formula  space group  case  theory  result
Zn4Ta2O9  C2/c, monoclinic  (10-1) surface plane  r²SCAN  surface energy 0.95 J m-2
CsSe4S5  P1  -  r²SCAN+rVV10  formation energy from the elements -0.21 eV atom⁻¹
GeSiB5  C2, monoclinic  -  r²SCAN  average volume per atom 10.8 A^3/atom
Ni12Si3As  Im-3m, cubic  -  r²SCAN  formation energy from the elements -0.36 eV atom⁻¹
L12 ErPt3  -  -  r²SCAN  K_0 197 GPa
ScV2N  P4/nmm, tetragonal  -  r²SCAN  modulus of rigidity 80 GPa; Young's modulus E 205 GPa
Sc6Ge7Br14Cl18  P3, trigonal  -  r²SCAN+rVV10  magnetic moment 0.00 μB per atom
arsenolite (As4O6)  Fd-3m, cubic  fluorine at the oxygen position  the study of a defect (r²SCAN+rVV10, against HSE06's band edges)  defect formation energy E_f (E_F at midgap, most favorable chemical potentials) 0.79 eV